We ran DFT-LDA on a sheet of Hf2PtS3Se3 in Cm (2 layers) and found that its theoretical minimum direct energy gap is 0.732 eV.

When AgHg<sub>2</sub>InS<sub>4</sub>(010) surface in Cm (t<sub>film</sub> = 8.2 Å) is calculated with DFT-LDA (remark: doubtful: it includes the strain energy of another functional's geometry), the specific surface energy is 0.46 J m⁻².

When Sn-site Ga (Ga<sub>Sn</sub>) in full-Heusler MnCo<sub>2</sub>Sn (with 25% gallium) is calculated with PBEsol+DMFT, the largest local d moment surviving at long times in the paramagnet is 3.564 μB and the largest instantaneous d-shell moment m<sub>inst</sub> is 3.707 μB.

When LaScI2Br2 in Pm is calculated with HSE06+D3(BJ) (remark: doubtful), the theoretical energy gap is 0.21 eV.

We ran HSE on a neutral vacancy on the Ga sublattice (V<sub>Ga</sub>) in Ca<sub>2</sub>Cu<sub>3</sub>Ga in P6<sub>3</sub>/mmc (calculated in a cell of 36 atoms) and found that its average DOS within approximately ±0.4 eV of the Fermi level is 0.369 states/eV per atom.

When La<sub>2</sub>InGa(110) surface in Fm-3m (t<sub>film</sub> = 16.2 Å) is calculated with rev-vdW-DF2 (remark: doubtful: it includes the strain energy of another functional's geometry), the specific surface energy is 0.95 J m⁻².

When P substituting for Te (site 3 of 3) in ZrMoSeTe3 in P3m1 (1 in 12) is calculated with rVV10, the substitution energy is 0.83 eV.

When PbCd<sub>2</sub>STe<sub>2</sub>(11-20) surface in P3m1 (t<sub>film</sub> = 4.7 Å) is calculated with MACE-MPA-0 (machine-learned potential), the specific surface energy is 0.15 J m⁻².

When Li<sub>6</sub>S<sub>2</sub>Se(101) surface in I4/mmm (t<sub>film</sub> = 15.8 Å) is calculated with MGGAC, the theoretical energy gap is 4.38 eV.

We ran GGA-PBEsol on a neutral Ni-on-Fe antisite (Ni<sub>Fe</sub>) in FeCo<sub>2</sub>PdNi<sub>4</sub> in P-4m2 (32-atom supercell, elemental reference states) and found that its ΔE<sub>f</sub> is 0.25 eV.

We ran DFT-LDA on InGa<sub>2</sub>Al<sub>2</sub>P<sub>5</sub>(100) surface in I-4m2 (t<sub>film</sub> = 7.8 Å) and found that its VBM depth below vacuum is 5.48 eV.

When La<sub>2</sub>Au<sub>4</sub>Ag<sub>3</sub>(001) surface in Fmmm (t<sub>film</sub> = 7.2 Å) is calculated with r2SCAN+SOC (remark: doubtful: it includes the strain energy of another functional's geometry), the specific surface energy is 0.88 J m⁻².